Calculated properties

When LaFe3O4 (Pm-3n) is calculated with TM, the DOS within ~0.4 eV of EF is 0.794 states/eV per atom, the spin polarization near EF is -53.24 % and the maximum local spin moment is 3.000 μB.